Calculated properties

When the reaction MoF5* + H2 → MoHF4* + HF on methylated a-SiO2 (SiOCH model, 2.8 Si-CH3/nm², 1.4 OH/nm²) after the reaction O-H* + MoF6 → O-MoF5* + HF (supercell area 1.45 nm², p_gas = 10 Pa) is calculated with transition-state theory on ωB97M-V//r²SCAN+rVV10 (remark: not checked against measurements; one patch of a glass that a learned potential made; the slab may have a lower form), the log10(net TOF / s⁻¹) at 150 °C, without competing reactions is -17.1, the log10(net TOF / s⁻¹) at 250 °C, without competing reactions is -13.4, the log10(net TOF / s⁻¹) at 350 °C, without competing reactions is -10.9 and the log10(net TOF / s⁻¹) at 450 °C, without competing reactions is -9.1.